tetragonal Nb₂Se (#129)
functional: r²SCAN
DOS near EF (about ±0.2 eV): 0.581 states/eV per atom

α-C₂SiTi₃, La_Ti defect (6-fold site), dopant: La, 5.56%
functional: HISS
DOS near EF (about ±0.4 eV): 0.249 states/eV per atom

InCrO3 (Pnma), (100) surface, 5.4 Å film
functional: HSE
remark: not the ground state
surface energy per unit area: 1.58 J/m^2

trigonal Pb₂SeSnTe₂(112̄0) (#156), thickness t = 11.1 Å
functional: MS0
remark: doubtful: it includes the strain energy of another functional's geometry
surface energy per unit area: 0.33 J/m^2

Fe2PtPdNi2 (P4/mmm), (101) surface, 5.1 Å film
functional: DFT-LDA
DOS near EF (about ±0.2 eV): 1.241 states/eV per atom
electron spin polarization in an energy window around EF: -64.39 %
maximum atom-resolved spin moment: 3.017 Bohr magnetons

La3Pt2Si4 (C2/m)
functional: r2SCAN+SOC
DOS near EF (about ±0.4 eV): 0.533 states/eV per atom

rhombohedral At₂FLa (#160), isolated sheet, 2-layer
functional: DFT-LDA
remark: doubtful: the result may have an error that comes from the set-up or the analysis
E_vac − E_CBM: 3.90 eV

hexagonal MgMoN₂ (#194), Sn_Mo defect, 1 in every 8 substituted
functional: PET-MAD-S 1.6+D3(BJ) (machine-learned potential)
energy of substitution: 5.40 eV

triclinic GeSi₆Sn₅ (#1)
functional: DFT-LDA
remark: doubtful: it includes the strain energy of another functional's geometry
E_mix (ref. SiGe and SnSi, both P21): 4.416 meV atom⁻¹

Ta3NbIr5 (Imm2)
functional: r²SCAN
remark: doubtful: the cells may differ in a second way, such as a distortion that only some of them made, so their differences needn't come from the stated change
DOS near EF (about ±0.4 eV): 0.524 states/eV per atom
E_mix (ref. Ta₄Ir₅ and Nb₄Ir₅, both I4/mmm): -4.090 meV atom⁻¹

rhombohedral Al₂CaPt(112̄0) (#160), thickness t = 10.8 Å
functional: DFT-LDA
work function Φ: 4.08 eV

tetragonal ordered CdS₀.₂Se₀.₈ (#82), Cuᵢ (q = 0) defect, 30-atom host supercell, chemical potentials taken from the elemental phases
functional: MACE-MPA-0 (machine-learned potential)
ΔEf: 1.28 eV

rhombohedral I₂Mg₂Se (#166), isolated sheet, 1-layer-thick film
functional: MACE-MPA-0+D3(BJ) (machine-learned potential)
cleaving energy: 0.24 J/m^2

tetragonal NTaW (#129)
functional: r2SCAN+SOC
average volume per atom: 12.4 Å³/atom

GeIrY₂, (010)-oriented film, thickness: approx. 8 Å, indexing: ordered cell
functional: GGA-PBEsol
DOS near EF (about ±0.2 eV): 0.800 states/eV per atom

Cu₂InMg, (110)-oriented film, approximately 11 Å thick, with Au on the outermost Cu sites
functional: HSE
remark: doubtful
work function Φ: 4.18 eV